Computed values

Task: estimate the r2SCAN+rVV10 result for N2H4 adsorbed on TiN(111) with O occupying all sites of the next N layer (intact molecule, surface coverage 1.08 nm^-2) (remark: an idealized termination).
Answer: shortest bond from adsorbate N to surface Ti 2.19 Å, largest N-N bond length change upon adsorption 0.009 Å and largest N-H bond length change, adsorbed minus free molecule 0.007 Å

Task: estimate the r2SCAN+rVV10 result for HNEt2 adsorbed on bare C54-TiSi2(001) (intact molecule, surface coverage 0.64 nm^-2) (remark: the thin slab distorts; the surface is metastable, as it has a lower form).
Answer: shortest bond from adsorbate N to surface Ti 2.30 Å, largest C-N bond length change, adsorbed minus free molecule 0.038 Å and largest C-H bond length change, adsorbed minus free molecule -0.014 Å

Q: What does r2SCAN+rVV10 give for aniline adsorbed on hydroxylated anatase TiO2(001), with 4.7 terminal OH per nm² (intact molecule, surface coverage 0.78 nm^-2) (remark: the real surface's reconstruction is left out)?
A: The shortest bond from adsorbate N to surface Ti is 2.30 Å and the largest C-N bond length change, adsorbed minus free molecule is 0.042 Å.

Task: estimate the rev-vdW-DF2 result for SiN(CH3)2* on Si/Ti-terminated Ti5Si3(0001) (remark: the program warned about an electronic state).
Answer: shortest N–Ti bond length between adsorbate and surface 2.25 Å, shortest Si–Ti bond length between adsorbate and surface 2.40 Å, shortest bond from adsorbate Si to surface Si 2.74 Å, d(C–N) in the adsorbate 1.48 Å and d(N–Si) in the adsorbate 1.82 Å

Task: estimate the vdW-DF2 result for atomic N adsorbed on bare Ti(0001) (coverage 0.84 per nm²).
Answer: shortest bond from adsorbate N to surface Ti 1.93 Å